formula; case; theory; remark; result
TiN (100), bare; "Co(CO)3(NO) adsorbed on a full inhibitor layer of butanethiol (bound by BuSH → C4H9S* + ½ H2; 5.6 per nm²), in-plane cell area 1.78 nm², pressure of the gas 10 Pa"; transition-state theory on r2SCAN+rVV10; "not checked against measurements; its electronic state is in doubt; the reference layer relaxed to a lower form; with estimated vibrations"; log10 θeq of the intact molecule at 250 °C, neglecting reactions -11.0
clean a-Al2O3 surface; (1-ethyl-1,4-cyclohexadiene)(ethylbenzene)ruthenium adsorbed, in-plane cell area 1.11 nm², pressure of the gas 10 Pa; transition-state theory on rev-vdW-DF2//r2SCAN+rVV10; "this method missed its lab check on desorption; crowded by its periodic images; includes a rearrangement of the surface; one patch of a glass that a learned potential made"; log10 θeq of the intact molecule at 250 °C, neglecting reactions -0.2
bare W(110); "TaCl5 adsorbed on a full inhibitor layer of butanethiol (bound by BuSH → C4H9S* + ½ H2; 6.1 per nm²), less one molecule per cell,, 1.48 nm² cell, gas at 10 Pa"; transition-state theory on rev-vdW-DF2//r2SCAN+rVV10; "not checked against measurements; it binds more strongly between the inhibitors; rates may be too high at low temperature; the adsorbed precursor is ionized, so this holds only at about one per cell; the reference layer relaxed to a lower form; with estimated vibrations"; log10 θeq of the intact molecule at 400 °C, neglecting reactions -7.3
wurtzite CoO(0001) with 5.7 bridging OH per nm² (a model of cobalt's native oxide), carrying the product of Mo(CO)6 → Mo(CO)5* + CO; H2 adsorbed, in-plane cell area 1.40 nm², pressure of the gas 10 Pa; transition-state theory on r2SCAN+rVV10; not checked against measurements; log10 θeq of the intact molecule at 250 °C, neglecting reactions -7.6
uncovered cubic TaN(100) in a distorted form; bis(acetylacetonato)dioxomolybdenum adsorbed, in-plane cell area 1.54 nm², pressure of the gas 10 Pa; transition-state theory on optB88-vdW//r2SCAN+rVV10; "not checked against measurements; a structure isn't fully relaxed; crowded by its periodic images; its electronic state is in doubt; the adsorbed molecule has a nearly broken bond; the ideal slab's distortion is peculiar to this cell"; log10 θeq of the intact molecule at 250 °C, neglecting reactions 0.0
disordered RuO2 layer on Ru(0001), with 3.8 OH per nm² (a model of ruthenium's native oxide); bis(tert-butylimido)bis(dimethylamido)molybdenum adsorbed, in-plane cell area 1.57 nm², pressure of the gas 10 Pa; transition-state theory on rev-vdW-DF2//r2SCAN+rVV10; "not checked against measurements; includes a change of the surface's moments; its electronic state is in doubt; one patch of a glass that a learned potential made"; log10 θeq of the intact molecule at 250 °C, neglecting reactions 0.0
H/4H-SiC(0001) (one H on every first-layer Si); tetrakis(tert-butoxo)hafnium adsorbed, in-plane cell area 1.56 nm², pressure of the gas 10 Pa; transition-state theory on HSE06-D3(BJ)//r2SCAN+rVV10; "not checked against measurements; on the hexagonally stacked one of this polytype's two terraces"; log10 θeq of the intact molecule at 250 °C, neglecting reactions -7.0
dried a-SiO2 with strained, exposed Si sites and 1.4 free OH/nm²; bis(ethylbenzene)molybdenum adsorbed, in-plane cell area 1.45 nm², pressure of the gas 10 Pa; transition-state theory on optB88-vdW//r2SCAN+rVV10; "not checked against measurements; one patch of a glass that a learned potential made; the slab has a lower form"; log10 θeq of the intact molecule at 250 °C, neglecting reactions -3.3
aminated monoclinic HfO2(001), with 3.8 bridging NH2 and 3.8 bridging OH per nm²; MoCl5 adsorbed, 1.06 nm² cell, gas at 10 Pa; transition-state theory on optB88-vdW//r2SCAN+rVV10; "not checked against measurements; the adsorbed molecule has a nearly broken bond; the slab has a lower form"; log10 θeq of the intact molecule at 250 °C, neglecting reactions 0.0
amorphous Si3N4 with 4.3 NH2 and 4.3 NH per nm²; "tetrakis(dimethylamido)hafnium adsorbed on a full inhibitor layer of phenol (bound by phenol → C6H5O* + H*; 1.7 per nm²), 1.16 nm² cell, gas at 10 Pa"; transition-state theory on ωB97M-V//r2SCAN+rVV10; "not checked against measurements; one patch of a glass that a learned potential made; the slab has a lower form; with estimated vibrations"; log10 θeq of the intact molecule at 250 °C, neglecting reactions -4.1
amorphous MoO3 with 4.1 OH/nm² (model of the native oxide on Mo); "tricarbonyl(trimethylenemethane)ruthenium adsorbed on a full inhibitor layer of pyridine (bound by pyridine → C5H4N* + H*; 2.0 per nm²), less one molecule per cell,, in-plane cell area 1.46 nm², pressure of the gas 10 Pa"; transition-state theory on r2SCAN+rVV10; "not checked against measurements; one patch of a glass that a learned potential made; with estimated vibrations"; log10 θeq of the intact molecule at 250 °C, neglecting reactions -6.8
Ru (0001), bare; "dimethylbis(methylcyclopentadienyl)hafnium adsorbed on a full inhibitor layer of aniline (bound by aniline → C6H6N* + ½ H2; 1.9 per nm²), in-plane cell area 1.57 nm², pressure of the gas 10 Pa"; transition-state theory on rev-vdW-DF2//r2SCAN+rVV10; "not checked against measurements; with estimated vibrations"; log10 θeq of the intact molecule at 250 °C, neglecting reactions -7.4
Cu (111), bare; "HfCl4 adsorbed on a full inhibitor layer of CF3C2H4SH (bound by CF3C2H4SH → C3H4SF3* + ½ H2; 6.1 per nm²), less one molecule per cell,, in-plane cell area 1.48 nm², pressure of the gas 10 Pa"; transition-state theory on optB88-vdW//r2SCAN+rVV10; "not checked against measurements; the reference layer relaxed to a lower form; with estimated vibrations"; log10 θeq of the intact molecule at 250 °C, neglecting reactions -8.0
Mo (110), bare; "Mo(CO)6 adsorbed on a full inhibitor layer of butyltrihydroxysilane (bound by Si(nBu)(OH)3 → SiC4H11O3* + ½ H2; 5.2 per nm²), in-plane cell area 1.54 nm², pressure of the gas 10 Pa"; transition-state theory on r2SCAN+rVV10; "not checked against measurements; the reference layer relaxed to a lower form; with estimated vibrations"; log10 θeq of the intact molecule at 250 °C, neglecting reactions -9.6
Si(100)-(2×1) with two H per dimer, one on each dimer atom; MoOCl4 adsorbed, in-plane cell area 1.18 nm², pressure of the gas 10 Pa; transition-state theory on optB88-vdW//r2SCAN+rVV10; "not checked against measurements; an electron probably moves on adsorption"; log10 θeq of the intact molecule at 250 °C, neglecting reactions -4.6
model native oxide of W: a-WO3, 4.1 OH nm⁻²; "MoO2Cl2 adsorbed on a full inhibitor layer of trimethoxy(propyl)silane (bound by Si(nPr)(OMe)3 + H* → SiC5H13O2* + CH4O; 2.0 per nm²), in-plane cell area 1.46 nm², pressure of the gas 10 Pa"; transition-state theory on ωB97M-V//r2SCAN+rVV10; "not checked against measurements; one patch of a glass that a learned potential made; with estimated vibrations"; log10 θeq of the intact molecule at 400 °C, neglecting reactions -8.5